First-principles data

Compound  Symmetry  System  Functional  Remark  Result
La2O(CN2)2  C2/c  -  r²SCAN  -  specific isochoric heat capacity cv at T = 298 K 0.422 kJ/(kg K)
TlMo3Te3  P6_3/m, hexagonal  -  r²SCAN with spin–orbit coupling  The undoped crystal's own electrons and holes change the coefficient by 10 μV/K or more up to 10²⁰ per cm³ at 300 K, up to 10²⁰ at 600 K and up to 10²⁰ at 900 K, and the second set's often at heavier doping and lower temperature too. Those values, of which some even have their sign reversed, hang on the overlap, and on giving electrons and holes the same relaxation time. r2SCAN can close a real gap. HSE06 gives these bands no gap  intrinsic charge-carrier density (ni, 300 K) 5.4e+19 cm^-3; intrinsic charge-carrier density (ni, 600 K) 9.1e+19 cm^-3; intrinsic charge-carrier density (ni, 900 K) 1.5e+20 cm^-3
Rb2MnU3O11  R-3c, rhombohedral  T = 300 K  r²SCAN+U  -  median mean free path Λ of thermal energy carriers 21 nm; median group velocity vg of the heat carriers 2.3 km s⁻¹; thermal-conductivity-weighted median phonon lifetime 8.5 ps
InAlRuO6  P-31c, trigonal  T = 300 K  r²SCAN  metallic, and in good metals electrons carry most of the heat; the lattice part leaves out scattering by electrons, so may be too high  κL along a 10 W/(m K); lattice thermal conductivity along [010] 10 W/(m K); κL,c 8.3 W/(m K)
SrCr2SnO6  R3  -  r²SCAN+U and HSE06  -  maximum e33 over all directions 1.49 C m⁻²; max. longitudinal piezo coefficient d 7.2 pC/N; largest piezoelectric shear constant d 8.2 pC/N; absolute value of the hydrostatic piezoelectric modulus dh 5.0 pC/N; max. longitudinal piezo voltage constant g 54.7 mV m/N; maximum k_t² 7.1 %
BaGeSi3O9  P-6c2, hexagonal  -  r²SCAN  -  ordinary refractive index 1.678; n (E ∥ c) 1.658
HfTi2Pt4Sb4  I-42m  holes  r²SCAN with spin–orbit coupling  The undoped crystal's own electrons and holes change the coefficient by 10 μV/K or more up to 10¹⁹ per cm³ at 900 K, and the second set's often at heavier doping and lower temperature too. Those values hang on the gap, and on giving electrons and holes the same relaxation time. HSE06 gives these bands a gap of 1.36 eV  thermoelectric power (TEP) at 300 K with doping of 1e+18 per cubic centimetre 587 μV K⁻¹; thermoelectric power (TEP) at 300 K with doping of 1e+19 per cubic centimetre 390 μV K⁻¹; thermoelectric power (TEP) at 300 K with doping of 1e+20 per cubic centimetre 210 μV K⁻¹; thermoelectric power (TEP) at 300 K with doping of 1e+21 per cubic centimetre 84 μV K⁻¹
Ga2V4O9  C2/c, monoclinic  -  r²SCAN+U and HSE06  -  total (electronic + ionic) dielectric constant 16.4